Simulation summary

Hf3NbRe3Os (space group P4mm) was studied in r2SCAN+rVV10, where its enthalpy of formation equals -0.5 eV/atom.
trigonal CaBi$_2$O$_6$ (space group P$\bar{3}$1m) was studied in r²SCAN, where its volumetric mass density equals 6.94 g cm⁻³, its signed distance to the hull of all other phases (positive above) equals 28 meV atom⁻¹ and its crystal binding energy relative to isolated atoms equals 4.11 eV/atom.
Within HSE, hexagonal aluminum antimonide (space group P6$_3$mc) is found to have a computed minimum vertical gap between the valence and conduction bands of 1.77 eV. When AlSb (F-43m) is measured, the smallest direct gap is 2.22 eV (single crystal, 300 K, p-type, electroreflectance).
orthorhombic LiFePtO$_4$ (space group Imma) was studied in r²SCAN, where its mean atomic volume equals 11 Å^3/atom.
Within r2SCAN+rVV10 with the gap of HSE06, with independent particles, monoclinic Mg$_2$Cd$_8$Sb$_3$As$_{17}$ (space group C2) is found to have an imaginary refractive index k of the film at 365 nm of 2.80 and an index of refraction of the film at 365 nm of 3.72.
Within GGA-PBEsol, rhombohedral MgHfH$_4$ (space group R$\bar{3}$m) is found to have an enthalpy of formation of -0.4 eV/atom.
Within HSE, orthorhombic LaSc$_2$RhTe$_6$ (space group Cmc2$_1$) is found to have an enthalpy of formation of -1.3 eV/atom.
The (001) surface of K2MnV2O7 (space group P-421m) was studied in r2SCAN+U, where its surface energy equals 0.3 J/m².